Calculated properties

Calculations on ordered Rb0.5Na0.5CdBr3 (R3) with DFT-HSE06 yield a computed band gap Eg of 2.82 eV.

Calculations on V3OF11 (P1) with r²SCAN+U+rVV10 yield a spin splitting between the valence band edges of 0.22 eV and an absolute difference between majority- and minority-spin CBM energies of 0.09 eV.